First-principles data

1. ammonium squarate [C2/m]: HSE calculated Eg (direct) 4.50 eV, calculated SOC-corrected band gap 4.37 eV
2. BeF6GdK [P21/m]: r²SCAN electron occupation of the 2p subshell per fluorine atom 5.6, centre of gravity of the occupied F 2p states with respect to the top of the valence band -1.59 eV
3. CCo2La2Si [Immm]: r²SCAN (remark: With all its spins parallel, the crystal lies 9.0 meV per spin above this order in r2SCAN, which is far less than in the model. So its spins don't follow the model, and none of these values can be relied on) mean atomic spin moment of cobalt including its induced spin density 0.61 μB
4. V2W5 [C2/m]: r²SCAN shortest V–W distance 2.68 Å
5. Ba7AgGa5Se15 [P31c]: r2SCAN+rVV10 shortest Ga–Se distance 2.32 Å, shortest Ag–Se distance 2.62 Å, shortest Ba–Se distance 3.23 Å
6. Ce3K4LiS8 [R-3m]: r2SCAN+rVV10 atomic volume 26.3 Å3/atom
7. BrGdO3Se [Pnma]: r2SCAN shifted to the HSE06 gap long-wavelength refractive index 1.83, high-frequency dielectric constant 3.35, refractive index at a wavelength of 589 nm 1.86, long-wavelength Δn 0.089, birefringence value (Δn) at λ = 589 nm 0.096, νd 39
8. HfP2Zr2 [P4/mbm]: r²SCAN principal component of the electric field gradient at the hafnium site -16.6 ×10²¹ V/m², (Vxx − Vyy)/Vzz at the Hf site 0.00, Hf quadrupolar coupling constant CQ (absolute value) 1350 MHz, highest ν_NQR(Hf) 289 MHz, principal component of the electric field gradient at the zirconium site 3.93 ×10²¹ V/m², (Vxx − Vyy)/Vzz at the Zr site 0.19